Calculations on CH3CH(CH3)OH* dissociation to CH3CH(CH3)O* + H* on Br/Mo(110) with 5.3 Br atoms/nm² (1.12 nm² cell) with RPBE//rev-vdW-DF2 (remark: the layer rearranges into a higher form than its reference, and a lower one may exist; the reactant is unbound in this method, so this means little) yield an activation energy from the adsorbed reactant of 0.52 eV.